Computed values

* TiV2CN2 (P3m1), on the lattice of TiW2CN2: r2SCAN spin polarisation near the Fermi level -60.99 %, largest spin moment on one atom 0.689 μB
* Rb2TeBrCl5 (Cm): DD-RSH-CAM+SOC calculated band gap 4.16 eV
* tetragonal PdTi3 (I4/mmm): PBEsol mean Fermi velocity 1.852 10⁵ m/s, Drude plasma energy (mean over directions) 3.901 eV, Drude plasma energy (in the basal plane) 4.409 eV, Drude plasma energy (along c) 2.600 eV, resistivity times mean free path, ρλ (mean over directions) 10.54 10⁻¹⁶ Ω m², resistivity times mean free path, ρλ (in the basal plane) 8.840 10⁻¹⁶ Ω m²
* rhombohedral Al2Ga3AsSb4 (R3m): r2SCAN lowest optical phonon at the zone centre (negative if imaginary) 35.64 cm⁻¹